Within vdW-DF3-opt1, LaPt2Au [P4/mmm] is found to have a calculated band gap of 0.00 eV.

Within mBEEF, In2SnS [I-42d] (uniaxial strain ∥ [110]: +1.5%) is found to have an energy relative to the unstrained cell of 1.029 meV/atom and a uniaxial stress, positive in tension of 0.747 GPa.

HfInS2 [R-3m] was studied in DFT (PBEsol), where its resistivity times mean free path, ρλ (mean over directions) equals 17.36 10⁻¹⁶ Ω m², its resistivity times mean free path, ρλ (in the basal plane) equals 12.89 10⁻¹⁶ Ω m², its resistivity times mean free path, ρλ (along c) equals 56.69 10⁻¹⁶ Ω m² and its Poisson's ratio (Hill average) equals 0.338.

Within SevenNet-l3i5 (machine-learned potential), CaPdSn [P4/nmm] is found to have an elastic constant C44 of 8.67 GPa, a Poisson's ratio (Hill average) of 0.370, a longitudinal speed of sound in a polycrystal of 3.076 km/s, a transverse speed of sound in a polycrystal of 1.396 km/s and an elastic Debye temperature of 160.3 K.

Sc2AgSn [Fm-3m] was studied in AM05, where its density of states within about 0.2 eV of the Fermi level equals 1.098 states/eV per atom and its mean Fermi velocity equals 1.870 10⁵ m/s.

Within MACE-MPA-0 (machine-learned potential), Ca6Se3Te2S [C2/m] is found to have an energy of formation of -1.91 eV per atom.

Within DFT (PBEsol), Nb2Ru [P-3m1] is found to have a density of states within about 0.2 eV of the Fermi level of 0.489 states/eV per atom, a shear modulus (Hill average) of 97.34 GPa, a Young's modulus (Hill average) of 256.7 GPa, an elastic constant C11 of 356.8 GPa, an elastic constant C12 of 163.9 GPa and an elastic constant C13 of 184.7 GPa.

BaLaCuSe3 [Cmcm] was studied in DFT (r2SCAN), where its hole mass (harmonic mean over directions) equals 0.647 m_e.

SrPbLaTaO6 [Cm] was studied in DFT (PBEsol), where its lowest optical phonon at the zone centre (negative if imaginary) equals -38.72 cm⁻¹, its mean electronic relative permittivity equals 5.341 and its long-wavelength refractive index (mean over directions) equals 2.311.

Within DFT (r2SCAN), BaSeCl [Immm] is found to have a static permittivity of 7.1.

2H delafossite AuAlO2 (at the lattice parameters of InAlO2) was studied in hybrid DFT (HSE06), where its calculated band gap equals 1.18 eV.

Within hybrid DFT (HSE06), CdZn3Se3Te [Cm] (remark: without LO-TO splitting) is found to have a top optical phonon of 198 cm⁻¹.